Q: What does transition-state theory on r2SCAN+rVV10 give for the reaction Si2Cl6 → Si2Cl5* + Cl* at a full inhibitor layer of aniline (bound by aniline → C6H6N* + ½ H2; 5.4 per nm²) on clean copper (111) surface (1.48 nm² cell, gas at 10 Pa) (remark: not checked against measurements; a surface atom is drawn up, over an unknown barrier; from a constrained structure, not a true saddle; its electronic state is in doubt; the final products' energy is unknown; with estimated vibrations)?
A: The log10 of the site-normalized net reaction rate in s⁻¹ at 250 °C, with competing channels neglected is -38.9, the log10 of the site-normalized net reaction rate in s⁻¹ at 400 °C, with competing channels neglected is -30.2 and the log10 of the site-normalized net reaction rate in s⁻¹ at 550 °C, with competing channels neglected is -24.7.

Q: What does transition-state theory on rev-vdW-DF2//r2SCAN+rVV10 give for the reaction MoO2Cl2 → MoO2Cl* + Cl* at a full inhibitor layer of iodoethane (bound by EtI → C2H5* + I*; 1.7 per nm²) on pristine TiN(100) (1.78 nm² cell, gas at 10 Pa) (remark: not checked against measurements; the product can fall back, so it assumes a further step that takes 1 s; with estimated vibrations)?
A: The log10 of the site-normalized net reaction rate in s⁻¹ at 250 °C, with competing channels neglected is -2.0, the log10 of the site-normalized net reaction rate in s⁻¹ at 400 °C, with competing channels neglected is -1.3 and the log10 of the site-normalized net reaction rate in s⁻¹ at 550 °C, with competing channels neglected is -0.9.

Task: estimate the transition-state theory on rev-vdW-DF2//r2SCAN+rVV10 result for the reaction C6H18NSi2* → CH2* + C5H16NSi2* at a full inhibitor layer of hexamethyldisilazane (bound by SiMe3(NHSiMe3) → Si2C6H18N* + ½ H2; 2.0 per nm²) on clean tungsten (110) surface (1.48 nm² cell) (remark: r2SCAN+rVV10 missed its lab check on layers' densities and losses; faster ways of decomposing weren't searched; some of the layer's molecules broke further as it was packed; the product can fall back, so it assumes a further step that takes 1 s; the products may lie far above their lowest places; with estimated vibrations).
Answer: log10 of the site-normalized net reaction rate in s⁻¹ at 150 °C, with competing channels neglected 1.5, log10 of the site-normalized net reaction rate in s⁻¹ at 250 °C, with competing channels neglected 1.1, log10 of the site-normalized net reaction rate in s⁻¹ at 350 °C, with competing channels neglected 0.8 and log10 of the site-normalized net reaction rate in s⁻¹ at 450 °C, with competing channels neglected 0.5

Task: estimate the transition-state theory on r2SCAN+rVV10 result for the reaction O-[C4H12NSi]* + MoCl5 → O-MoCl4* + [C4H12NSi]Cl at a full inhibitor layer of bis(dimethylamino)dimethylsilane (bound by SiMe2(NMe2)2 + H* → SiC4H12N* + C2H7N; 1.7 per nm²), less one molecule per cell, on amorphous HfO2 with 6.7 OH per 100 Å² of surface (1.19 nm² cell, gas at 10 Pa) (remark: not checked against measurements; its electronic state is in doubt; one patch of a glass that a learned potential made; with estimated vibrations).
Answer: log10 of the site-normalized net reaction rate in s⁻¹ at 250 °C, with competing channels neglected -1.1, log10 of the site-normalized net reaction rate in s⁻¹ at 400 °C, with competing channels neglected -1.3 and log10 of the site-normalized net reaction rate in s⁻¹ at 550 °C, with competing channels neglected -1.4

Q: What does transition-state theory on r2SCAN+rVV10 give for the reaction Al(iBu)3 → Al(iBu)2* + iBu* (Al(iBu)3 = triisobutylaluminium) at a full inhibitor layer of (dimethylamino)trimethylsilane (bound by SiMe3(NMe2) → SiC5H14N* + ½ H2; 2.0 per nm²), less one molecule per cell, on clean molybdenum (110) surface (1.54 nm² cell, gas at 10 Pa) (remark: not checked against measurements; with estimated vibrations)?
A: The log10 of the site-normalized net reaction rate in s⁻¹ at 150 °C, with competing channels neglected is 4.2, the log10 of the site-normalized net reaction rate in s⁻¹ at 250 °C, with competing channels neglected is 4.1 and the log10 of the site-normalized net reaction rate in s⁻¹ at 350 °C, with competing channels neglected is 3.9.

Task: estimate the transition-state theory on rev-vdW-DF2//r2SCAN+rVV10 result for the reaction TiBr4 → TiBr3* + Br* at a full inhibitor layer of aniline (bound by aniline → C6H6N* + ½ H2; 1.9 per nm²) on clean ruthenium (0001) surface (1.57 nm² cell, gas at 10 Pa) (remark: not checked against measurements; from a constrained structure, not a true saddle; with estimated vibrations).
Answer: log10 of the site-normalized net reaction rate in s⁻¹ at 250 °C, with competing channels neglected 4.1, log10 of the site-normalized net reaction rate in s⁻¹ at 400 °C, with competing channels neglected 4.0 and log10 of the site-normalized net reaction rate in s⁻¹ at 550 °C, with competing channels neglected 4.0

Q: What does transition-state theory on optB88-vdW//r2SCAN+rVV10 give for the reaction C2H5O* + H2 → EtOH + H* at a full inhibitor layer of ethanol (bound by EtOH + OH* → C2H5O* + H2O; 3.4 per nm²) on amorphous WO3 with an OH density of 4.1 nm⁻², as a model of native W oxide (1.46 nm² cell, gas at 10 Pa) (remark: r2SCAN+rVV10 missed its lab check on layers' densities and losses; one patch of a glass that a learned potential made; the loss may only thin the layer)?
A: The log10 of the site-normalized net reaction rate in s⁻¹ at 150 °C, with competing channels neglected is -21.1, the log10 of the site-normalized net reaction rate in s⁻¹ at 250 °C, with competing channels neglected is -16.6, the log10 of the site-normalized net reaction rate in s⁻¹ at 350 °C, with competing channels neglected is -13.5 and the log10 of the site-normalized net reaction rate in s⁻¹ at 450 °C, with competing channels neglected is -11.3.

Q: What does transition-state theory on r2SCAN+rVV10 give for the reaction O-H* + Ru(tmm)(CO)3 → O-Ru(CO)3(tmm·H)* (Ru(tmm)(CO)3 = tricarbonyl(trimethylenemethane)ruthenium) at a full inhibitor layer of 1,3-diisopropylimidazol-2-ylidene (bound by IiPr + H* → C9H17N2*; 0.7 per nm²) on methylated a-SiO2 representing SiOCH, with surface densities of 2.8 nm⁻² for Si-CH3 and 1.4 nm⁻² for OH (1.45 nm² cell, gas at 10 Pa) (remark: not checked against measurements; one patch of a glass that a learned potential made; the product can fall back, so it assumes a further step that takes 1 s; the slab may have a lower form; with estimated vibrations)?
A: The log10 of the site-normalized net reaction rate in s⁻¹ at 150 °C, with competing channels neglected is -27.6, the log10 of the site-normalized net reaction rate in s⁻¹ at 250 °C, with competing channels neglected is -24.9 and the log10 of the site-normalized net reaction rate in s⁻¹ at 350 °C, with competing channels neglected is -23.2.

Q: What does transition-state theory on HSE06-D3(BJ)//r2SCAN+rVV10 give for the reaction [C4H9S]* + MoCl5 → Cl* + [C4H9S]MoCl4 at a full inhibitor layer of butanethiol (bound by BuSH + NH2* → C4H9S* + NH3; 3.4 per nm²) on Si(100)-(2×1), with one NH2 and one H on each dimer, and every NH2 on the same side of the row (1.18 nm² cell, gas at 10 Pa) (remark: not checked against measurements; its electronic state is in doubt; with estimated vibrations)?
A: The log10 of the site-normalized net reaction rate in s⁻¹ at 250 °C, with competing channels neglected is -6.7, the log10 of the site-normalized net reaction rate in s⁻¹ at 400 °C, with competing channels neglected is -5.7 and the log10 of the site-normalized net reaction rate in s⁻¹ at 550 °C, with competing channels neglected is -5.0.

Q: What does transition-state theory on rev-vdW-DF2//r2SCAN+rVV10 give for the reaction O-[C4H12NSi]* + Ru(EtCp)2 → O-Ru(EtCp)* + [C4H12NSi]EtCp (Ru(EtCp)2 = bis(ethylcyclopentadienyl)ruthenium) at a full inhibitor layer of bis(dimethylamino)dimethylsilane (bound by SiMe2(NMe2)2 + H* → SiC4H12N* + C2H7N; 1.9 per nm²) on model Ru native oxide: disordered RuO2 overlayer on Ru(0001), 3.8 OH per nm² (1.57 nm² cell, gas at 10 Pa) (remark: not checked against measurements; from a constrained structure, not a true saddle; its electronic state is in doubt; one patch of a glass that a learned potential made; the final products' energy is unknown; with estimated vibrations)?
A: The log10 of the site-normalized net reaction rate in s⁻¹ at 150 °C, with competing channels neglected is -56.7, the log10 of the site-normalized net reaction rate in s⁻¹ at 250 °C, with competing channels neglected is -46.0 and the log10 of the site-normalized net reaction rate in s⁻¹ at 350 °C, with competing channels neglected is -38.8.

Task: estimate the transition-state theory on rev-vdW-DF2//r2SCAN+rVV10 result for the reaction Hf(NMe2)4 → C8H23HfN4* + H* (by C-H scission; Hf(NMe2)4 = tetrakis(dimethylamido)hafnium) at a full inhibitor layer of butanal (bound by butanal → C4H7O* + ½ H2; 5.4 per nm²) on clean platinum (111) surface (1.67 nm² cell, gas at 10 Pa) (remark: not checked against measurements; a product has no bond to the surface, and might desorb; an unconfirmed saddle; assumes that the H is carried off; the inhibitors move aside, over an unknown barrier; the reference layer relaxed to a lower form; with estimated vibrations).
Answer: log10 of the site-normalized net reaction rate in s⁻¹ at 150 °C, with competing channels neglected -22.2, log10 of the site-normalized net reaction rate in s⁻¹ at 250 °C, with competing channels neglected -19.1 and log10 of the site-normalized net reaction rate in s⁻¹ at 350 °C, with competing channels neglected -17.0

Task: estimate the transition-state theory on HSE06-D3(BJ)//r2SCAN+rVV10 result for the reaction Ge-H* + Hf(NMe2)4 → Ge-NMe2* + HfH(NMe2)3 (Hf(NMe2)4 = tetrakis(dimethylamido)hafnium) on Ge(100)-(2×1), with one H on each dimer atom (1.28 nm² cell, gas at 10 Pa) (remark: r2SCAN+rVV10 missed its lab check on sticking probabilities; a lower path may exist; with estimated vibrations).
Answer: log10 of the site-normalized net reaction rate in s⁻¹ at 150 °C, with competing channels neglected -6.4, log10 of the site-normalized net reaction rate in s⁻¹ at 250 °C, with competing channels neglected -5.2, log10 of the site-normalized net reaction rate in s⁻¹ at 350 °C, with competing channels neglected -4.6 and log10 of the site-normalized net reaction rate in s⁻¹ at 450 °C, with competing channels neglected -4.2

Task: estimate the transition-state theory on HSE06-D3(BJ)//r2SCAN+rVV10 result for the reaction Ru(PhEt)(Et-chd) → C16H21Ru* + H* (by C-H scission, and then H2O leaves to the gas, taking the surface's OH with it; Ru(PhEt)(Et-chd) = (1-ethyl-1,4-cyclohexadiene)(ethylbenzene)ruthenium) on native oxide of Co metal (wurtzite CoO(0001) model, 5.7 bridging OH groups per nm²) (1.40 nm² cell, gas at 10 Pa) (remark: r2SCAN+rVV10 missed its lab check on sticking probabilities; a lower path may exist; an upper limit; crowded by its periodic images; with estimated vibrations).
Answer: log10 of the site-normalized net reaction rate in s⁻¹ at 150 °C, with competing channels neglected -8.1, log10 of the site-normalized net reaction rate in s⁻¹ at 250 °C, with competing channels neglected -6.3, log10 of the site-normalized net reaction rate in s⁻¹ at 350 °C, with competing channels neglected -5.0 and log10 of the site-normalized net reaction rate in s⁻¹ at 450 °C, with competing channels neglected -4.1

Task: estimate the transition-state theory on rev-vdW-DF2//r2SCAN+rVV10 result for the reaction Ru(EtCp)2 → C14H17Ru* + H* (by C-H scission; Ru(EtCp)2 = bis(ethylcyclopentadienyl)ruthenium) at a full inhibitor layer of pyridine (bound by pyridine → C5H4N* + H*; 2.0 per nm²) on amorphous MoO3 with 4.1 × 10¹⁴ OH/cm² (model of Mo native oxide) (1.46 nm² cell, gas at 10 Pa) (remark: not checked against measurements; a higher saddle may lie on the way; a structure isn't fully relaxed; from a constrained structure, not a true saddle; its electronic state is in doubt; one patch of a glass that a learned potential made; the product can fall back, so it assumes a further step that takes 1 s; with estimated vibrations).
Answer: log10 of the site-normalized net reaction rate in s⁻¹ at 150 °C, with competing channels neglected -33.4, log10 of the site-normalized net reaction rate in s⁻¹ at 250 °C, with competing channels neglected -28.1 and log10 of the site-normalized net reaction rate in s⁻¹ at 350 °C, with competing channels neglected -25.8

Q: What does transition-state theory on rev-vdW-DF2//r2SCAN+rVV10 give for the reaction O-H* + Ru(EtCp)(dmpd) → O-Ru(EtCp)* + Hdmpd (Ru(EtCp)(dmpd) = (2,4-dimethylpentadienyl)(ethylcyclopentadienyl)ruthenium) on hydroxylated m-ZrO2(-111) slab carrying 4.5 bridging OH per nm² (1.33 nm² cell, gas at 10 Pa) (remark: this method missed its lab check on sticking probabilities)?
A: The log10 of the site-normalized net reaction rate in s⁻¹ at 150 °C, with competing channels neglected is -7.3, the log10 of the site-normalized net reaction rate in s⁻¹ at 250 °C, with competing channels neglected is -5.9, the log10 of the site-normalized net reaction rate in s⁻¹ at 350 °C, with competing channels neglected is -5.0 and the log10 of the site-normalized net reaction rate in s⁻¹ at 450 °C, with competing channels neglected is -4.3.

Task: estimate the transition-state theory on r2SCAN+rVV10 result for the reaction Mo(NtBu)2(NMe2)2 → C12H29MoN4* + H* (by C-H scission; Mo(NtBu)2(NMe2)2 = bis(tert-butylimido)bis(dimethylamido)molybdenum) on clean cobalt (0001) surface (1.47 nm² cell, gas at 10 Pa) (remark: this method missed its lab check on sticking probabilities; assumes that the H is carried off; with estimated vibrations).
Answer: log10 of the site-normalized net reaction rate in s⁻¹ at 150 °C, with competing channels neglected 4.1, log10 of the site-normalized net reaction rate in s⁻¹ at 250 °C, with competing channels neglected 4.1, log10 of the site-normalized net reaction rate in s⁻¹ at 350 °C, with competing channels neglected 4.1 and log10 of the site-normalized net reaction rate in s⁻¹ at 450 °C, with competing channels neglected 4.0

Q: What does transition-state theory on r2SCAN+rVV10 give for the reaction O-[C3H9Si]* + HfCl4 → O-HfCl3* + [C3H9Si]Cl at a full inhibitor layer of (dimethylamino)trimethylsilane (bound by SiMe3(NMe2) + H* → SiC3H9* + C2H7N; 3.3 per nm²), less one molecule per cell, on Si0.5Ge0.5(100), with OH on each dimer's Si and H on its Ge, on alternate sides of the row (1.22 nm² cell, gas at 10 Pa) (remark: not checked against measurements; one random arrangement of the alloy; with estimated vibrations)?
A: The log10 of the site-normalized net reaction rate in s⁻¹ at 150 °C, with competing channels neglected is -15.3, the log10 of the site-normalized net reaction rate in s⁻¹ at 250 °C, with competing channels neglected is -12.5 and the log10 of the site-normalized net reaction rate in s⁻¹ at 350 °C, with competing channels neglected is -10.6.

Task: estimate the transition-state theory on rev-vdW-DF2//r2SCAN+rVV10 result for the reaction C2H3O2* + H2 → AcOH + H* at a full inhibitor layer of acetic acid (bound by AcOH → C2H3O2* + H*; 3.2 per nm²) on clean C54-TiSi2(001) (1.57 nm² cell, gas at 10 Pa) (remark: r2SCAN+rVV10 missed its lab check on layers' densities and losses; other bonds change too; the loss may only thin the layer; the saddle covers only part of the step; the slab has a lower form).
Answer: log10 of the site-normalized net reaction rate in s⁻¹ at 150 °C, with competing channels neglected -9.4, log10 of the site-normalized net reaction rate in s⁻¹ at 250 °C, with competing channels neglected -5.9, log10 of the site-normalized net reaction rate in s⁻¹ at 350 °C, with competing channels neglected -3.8 and log10 of the site-normalized net reaction rate in s⁻¹ at 450 °C, with competing channels neglected -2.6

Q: What does transition-state theory on r2SCAN+rVV10 give for the reaction O-[C3H9Si]* + ZnEt2 → O-ZnEt* + [C3H9Si]Et (ZnEt2 = diethylzinc) at a full inhibitor layer of (dimethylamino)trimethylsilane (bound by SiMe3(NMe2) + H* → SiC3H9* + C2H7N; 2.7 per nm²) on amorphous Al2O3 with 7.2 OH per 100 Å² of surface (1.11 nm² cell, gas at 10 Pa) (remark: not checked against measurements; one patch of a glass that a learned potential made; the slab has a lower form; with estimated vibrations)?
A: The log10 of the site-normalized net reaction rate in s⁻¹ at 150 °C, with competing channels neglected is -15.0, the log10 of the site-normalized net reaction rate in s⁻¹ at 250 °C, with competing channels neglected is -12.3 and the log10 of the site-normalized net reaction rate in s⁻¹ at 350 °C, with competing channels neglected is -10.4.

Q: What does transition-state theory on r2SCAN+rVV10 give for the reaction Mo(CO)6 → Mo(CO)5* + CO* on unpassivated (010)-oriented NiSi (Pnma axes, with b the smallest lattice constant) (1.13 nm² cell, gas at 10 Pa) (remark: this method missed its lab check on sticking probabilities; a lower path may exist; the product can fall back, so it assumes a further step that takes 1 s; the slab has a lower form)?
A: The log10 of the site-normalized net reaction rate in s⁻¹ at 150 °C, with competing channels neglected is 0.2, the log10 of the site-normalized net reaction rate in s⁻¹ at 250 °C, with competing channels neglected is 1.7, the log10 of the site-normalized net reaction rate in s⁻¹ at 350 °C, with competing channels neglected is 1.3 and the log10 of the site-normalized net reaction rate in s⁻¹ at 450 °C, with competing channels neglected is 0.6.

Q: What does transition-state theory on HSE06-D3(BJ)//r2SCAN+rVV10 give for the reaction [C6H5N]H* + MoCl5 → [C6H5N]MoCl4* + HCl at a full inhibitor layer of aniline (bound by aniline + OH* → C6H6N* + H2O; 4.9 per nm²) on hydroxylated wurtzite ZnO(0001), with 5.6 bridging OH per nm² (1.44 nm² cell, gas at 10 Pa) (remark: not checked against measurements; from a constrained structure, not a true saddle; the adsorbed precursor is ionized, so this holds only at about one per cell; the final products' energy is unknown; the polar slab has an unscreened field; with estimated vibrations)?
A: The log10 of the site-normalized net reaction rate in s⁻¹ at 250 °C, with competing channels neglected is -32.1, the log10 of the site-normalized net reaction rate in s⁻¹ at 400 °C, with competing channels neglected is -25.1 and the log10 of the site-normalized net reaction rate in s⁻¹ at 550 °C, with competing channels neglected is -20.6.

Q: What does transition-state theory on r2SCAN+rVV10 give for the reaction Ru(dmpd)* + H2 → RuH* + Hdmpd on a-TiO2 (4.1 OH nm⁻²) bearing O-Ru(dmpd)* from O-H* + Ru(dmpd)2 → O-Ru(dmpd)* + Hdmpd (1.46 nm² cell, gas at 10 Pa) (remark: not checked against measurements; one patch of a glass that a learned potential made; the precursor's own reaction is doubtful; the product can fall back, so it assumes a further step that takes 1 s; with estimated vibrations)?
A: The log10 of the site-normalized net reaction rate in s⁻¹ at 150 °C, with competing channels neglected is -7.6, the log10 of the site-normalized net reaction rate in s⁻¹ at 250 °C, with competing channels neglected is -8.4, the log10 of the site-normalized net reaction rate in s⁻¹ at 350 °C, with competing channels neglected is -8.9 and the log10 of the site-normalized net reaction rate in s⁻¹ at 450 °C, with competing channels neglected is -9.3.

Q: What does transition-state theory on rev-vdW-DF2//r2SCAN+rVV10 give for the reaction MoOCl4 → MoOCl3* + Cl* on amorphous InGaZnO4 with 6.9 OH per 100 Å² of surface (1.16 nm² cell, gas at 10 Pa) (remark: this method missed its lab check on sticking probabilities; a higher saddle may lie on the way; includes a rearrangement of the surface; one patch of a glass that a learned potential made; other bonds change too; the adsorbed molecule has a nearly broken bond; the product can fall back, so it assumes a further step that takes 1 s; the product may have a lower form; the slab has a lower form)?
A: The log10 of the site-normalized net reaction rate in s⁻¹ at 150 °C, with competing channels neglected is -2.0, the log10 of the site-normalized net reaction rate in s⁻¹ at 250 °C, with competing channels neglected is -1.6, the log10 of the site-normalized net reaction rate in s⁻¹ at 350 °C, with competing channels neglected is -1.4 and the log10 of the site-normalized net reaction rate in s⁻¹ at 450 °C, with competing channels neglected is -1.3.

Q: What does transition-state theory on r2SCAN+rVV10 give for the reaction Ru(acac)2* + H2 → RuH(acac)* + Hacac on AlN(0001), with NH2 on three in four of the top Al atoms and NH3 on the rest, carrying the product of N-H* + Ru(acac)3 → N-Ru(acac)2* + Hacac (1.00 nm² cell, gas at 10 Pa) (remark: not checked against measurements; a lower path may exist; the polar slab has an unscreened field; the precursor's own reaction is doubtful)?
A: The log10 of the site-normalized net reaction rate in s⁻¹ at 150 °C, with competing channels neglected is -9.1, the log10 of the site-normalized net reaction rate in s⁻¹ at 250 °C, with competing channels neglected is -6.9, the log10 of the site-normalized net reaction rate in s⁻¹ at 350 °C, with competing channels neglected is -5.4 and the log10 of the site-normalized net reaction rate in s⁻¹ at 450 °C, with competing channels neglected is -4.4.